{"formula": "rutile tin(IV) oxide", "case": "Na dopant on a Sn site, dopant: Na, 12.5%", "xc": "r2SCAN", "lattice parameter a [Å]": 4.795, "average distance from the dopant site to its 6 nearest neighbors [Å]": 2.238}
{"formula": "N5Nb4", "sg": "I4/m", "xc": "vdW-DF", "density of states N(E) averaged over approximately EF ± 0.4 eV [states/eV per atom]": 0.248}